Calculated properties

When HfO₂:(Sc,Mo) in the polar Pca2₁ phase, on 6.25% and 3.12% of cation sites respectively (stress-free, one quasi-random Hf29Sc2MoO64 cell) is calculated with r²SCAN (remark: not checked against measurements), the lattice constant a is 5.247 Å, the lattice constant b is 5.021 Å and the lattice constant c is 5.055 Å.

When AlN:Zn,Hf (16.7 and 16.7 cat%, respectively), layered hexagonal structure with the layers fixed flat (clamped to the wurtzite phase's (0001) plane at +1% biaxial strain, one quasi-random Al32Zn8Hf8N48 cell) is calculated with r2SCAN+rVV10 (remark: not checked against measurements), the lattice constant a is 3.246 Å and the lattice constant c is 4.551 Å.

We ran r²SCAN on ZB AlN containing 25% beryllium and 25% germanium (cation basis) (stress-free, one quasi-random Al24Be12Ge12N48 cell) (remark: not checked against measurements) and found that its lattice constant a is 4.297 Å.

We ran r²SCAN on ZB GaN containing 12.5% strontium and 12.5% germanium (cation basis) (stress-free, one quasi-random Ga36Sr6Ge6N48 cell) (remark: not checked against measurements) and found that its lattice constant a is 4.618 Å.

We ran r²SCAN on ZB ZnO containing 4.17% sodium and 4.17% yttrium (cation basis) (stress-free, one quasi-random Zn44Na2Y2O48 cell) (remark: not checked against measurements) and found that its lattice constant a is 4.596 Å.

We ran LDA on perovskite CaTiO3 with 4 K for Ca and 4 Nb for Ti in 8 formula units (one quasi-random cell, stress-free, space group P1, pseudocubic axes a ≤ b ≤ c) (remark: not checked against measurements) and found that its lattice constant a is 3.861 Å, its lattice constant b is 3.862 Å, its lattice constant c is 3.877 Å and its volume per formula unit is 57.81 Å³.

When ZB GaN containing 2.08% lithium and 4.17% titanium (cation basis) (stress-free, one quasi-random Ga45Ti2LiN48 cell) is calculated with LDA (remark: not checked against measurements), the lattice constant a is 4.462 Å.

When the 8-formula-unit perovskite BaZrO₃ cell containing 1 Sc and 1 Ta in place of Zr atoms (lowest arrangement found, stress-free, space group P4/mmm, pseudocubic axes a ≤ b ≤ c) is calculated with r2SCAN+rVV10 (remark: not checked against measurements; its symmetry isn't settled), the lattice constant a is 4.172 Å, the lattice constant b is 4.172 Å, the lattice constant c is 4.180 Å, the volume per formula unit is 72.75 Å³ and the mean bond angle at the anions that join octahedra is 180.0 degrees.

When rock-salt Al₀.₆₇Sc₀.₃₃N co-doped with 4.17 at.% Ca and 4.17 at.% Hf (cation basis) (stress-free, one quasi-random Al28Sc16Hf2Ca2N48 cell) is calculated with r2SCAN+rVV10 (remark: not checked against measurements), the lattice constant a is 4.274 Å.

When ZB AlN containing 25% magnesium and 25% tin (cation basis) (stress-free, one quasi-random Al24Mg12Sn12N48 cell) is calculated with GGA-PBEsol (remark: not checked against measurements), the lattice constant a is 4.593 Å.

When ZB GaN containing 12.5% beryllium and 12.5% titanium (cation basis) (stress-free, one quasi-random Ga36Be6Ti6N48 cell) is calculated with r²SCAN (remark: not checked against measurements), the lattice constant a is 4.451 Å.

We ran LDA on GaN:Sr,Ge (8.33 and 8.33 cat%, respectively), layered hexagonal structure with the layers fixed flat (stress-free, one quasi-random Ga40Sr4Ge4N48 cell) (remark: not checked against measurements) and found that its lattice constant a is 3.372 Å and its lattice constant c is 4.617 Å.

We ran GGA-PBEsol on layered hexagonal (held flat) BeO with Mg on 41.7% of the cation sites (stress-free, one quasi-random Be28Mg20O48 cell) (remark: not checked against measurements) and found that its lattice constant a is 3.068 Å and its lattice constant c is 4.381 Å.

We ran r2SCAN+rVV10 on oxygen-deficient Y-doped rutile TiO₂ (2 Ti-site Y and 1 O vacancy in 8 f.u.) (lowest arrangement found, (101) film clamped to the lattice of IrO2, space group P1, the ideal rutile cell's axes) (remark: not checked against measurements; the rutile cell is partly reconstructed; the film keeps a shear from its dopants' order) and found that its lattice constant a is 4.662 Å, its lattice constant b is 4.482 Å and its lattice constant c is 3.218 Å.

When zinc blende Al0.75Sc0.25N with Mg on 2.08% of the cation sites and Hf on 2.08% of the cation sites (stress-free, one quasi-random Al34Sc12HfMgN48 cell) is calculated with r²SCAN (remark: not checked against measurements), the lattice constant a is 4.515 Å.

We ran r2SCAN+rVV10 on AlN:Mg,Ti (8.33 and 8.33 cat%, respectively), layered hexagonal structure with the layers fixed flat (clamped to the wurtzite phase's (0001) plane at +3% biaxial strain, one quasi-random Al40Mg4Ti4N48 cell) (remark: not checked against measurements) and found that its lattice constant a is 3.241 Å and its lattice constant c is 4.267 Å.